Computed values

According to r2SCAN, RhPd2Pt6 (C2/m) has a Vzz(Pd) of -0.55 ×10²¹ V/m², an asymmetry parameter of the electric field gradient at Pd of 0.45, a Pd quadrupolar coupling constant CQ (absolute value) of 8.81 MHz and a highest Pd NQR frequency of 2.55 MHz. According to r2SCAN, Ti2Ni2RhIrGa2 (P-4m2) has a Vzz(Ir) of 0.73 ×10²¹ V/m², an asymmetry parameter of the electric field gradient at Ir of 0.80, an Ir quadrupolar coupling constant CQ (absolute value) of 14.5 MHz, a highest Ir NQR frequency of 7.98 MHz and an asymmetry parameter of the electric field gradient at Ga of 0.10. At the r2SCAN level, Ca2Ag5Au4 (Fmmm) shows a Vzz(Au) of -19.6 ×10²¹ V/m² and an asymmetry parameter of the electric field gradient at Au of 0.16. At the r2SCAN level, RhPtGa4 (I4_1/amd) shows a Vzz(Pt) of 0.52 ×10²¹ V/m² and an asymmetry parameter of the electric field gradient at Pt of 0.00. At the r2SCAN level, Ba2MgGa3 (Imm2) shows a Vzz(Mg) of 2.69 ×10²¹ V/m², an asymmetry parameter of the electric field gradient at Mg of 0.05, a Mg quadrupolar coupling constant CQ (absolute value) of 13.0 MHz and a highest Mg NQR frequency of 3.89 MHz. According to r2SCAN, HgAl2S4 (I-4) has a Vzz(Hg) of 9.06 ×10²¹ V/m², an asymmetry parameter of the electric field gradient at Hg of 0.00, a Hg quadrupolar coupling constant CQ (absolute value) of 84.8 MHz and a highest Hg NQR frequency of 42.4 MHz. At the r2SCAN level, Rb2MnIr3O12 (R-3m) shows a Vzz(Mn) of -0.01 ×10²¹ V/m² and a Vzz(Ir) of -17.5 ×10²¹ V/m². According to r2SCAN+rVV10, Y4PtTe3 (Cmmm) has a Vzz(Pt) of -29.0 ×10²¹ V/m² and an asymmetry parameter of the electric field gradient at Pt of 0.41. According to r2SCAN, AuSn2As (R-3m) has a Vzz(Au) of -8.20 ×10²¹ V/m², an asymmetry parameter of the electric field gradient at Au of 0.00, an Au quadrupolar coupling constant CQ (absolute value) of 108 MHz and a highest Au NQR frequency of 54.2 MHz. At the r2SCAN level, VPdPt (Imm2) shows a Vzz(Pt) of 10.6 ×10²¹ V/m² and an asymmetry parameter of the electric field gradient at Pt of 0.08. At the r2SCAN+rVV10 level, K4AuBr3 (Cmmm) shows a Vzz(Au) of -0.56 ×10²¹ V/m², an asymmetry parameter of the electric field gradient at Au of 0.79, an Au quadrupolar coupling constant CQ (absolute value) of 7.37 MHz and a highest Au NQR frequency of 4.05 MHz. According to r2SCAN, Sr8Ga2Al (C2/m) has a Vzz(Al) of 1.03 ×10²¹ V/m² and an asymmetry parameter of the electric field gradient at Al of 0.37. At the r2SCAN level, Li2Hg2In (P4/mbm) shows a Vzz(Hg) of 10.8 ×10²¹ V/m² and an asymmetry parameter of the electric field gradient at Hg of 0.78. According to r2SCAN, CaZr2Ir2 (I4/mmm) has a Vzz(Ir) of -25.4 ×10²¹ V/m², an asymmetry parameter of the electric field gradient at Ir of 0.00, an Ir quadrupolar coupling constant CQ (absolute value) of 502 MHz and a highest Ir NQR frequency of 251 MHz. At the r2SCAN level, LaCu2Au4 (I4/mmm) shows a Vzz(Au) of 18.9 ×10²¹ V/m² and an asymmetry parameter of the electric field gradient at Au of 0.33. According to r2SCAN, RhPt (R-3m) has a Vzz(Pt) of 5.56 ×10²¹ V/m² and an asymmetry parameter of the electric field gradient at Pt of 0.00.